Calculated properties

DFT-LDA gives polar orthorhombic (Pca21) HfO2 with Al on 6.25% of the cation sites, compensating vacancies on 1.56% of the O sites and uncompensated vacancies on 3.12% of the O sites (stress-free, one quasi-random Hf30Al2O61 cell, single domain, axis 1 the long one and 3 along the polarization as counted from fluorite) (remark: not checked against measurements) an elastic constant C11 of 394 GPa, an elastic constant C22 of 392 GPa, an elastic constant C33 of 388 GPa, an elastic constant C23 of 140 GPa, an elastic constant C13 of 132 GPa and an elastic constant C12 of 162 GPa.
HSE predicts that In- and Ta-codoped o-HfO₂ (Pca2₁), In at 12.5% and Ta at 12.5% of the cation sublattice (no applied stress, random alloy modelled by one Hf₂₄In₄Ta₄O₆₄ SQS, single-domain, axis convention: 1 the longest axis, 3 parallel to P on the fluorite-referenced branch) (remark: not checked against measurements) has an elastic constant C11 of 294 GPa, an elastic constant C22 of 398 GPa, an elastic constant C33 of 389 GPa, an elastic constant C23 of 127 GPa, an elastic constant C13 of 75 GPa and an elastic constant C12 of 117 GPa.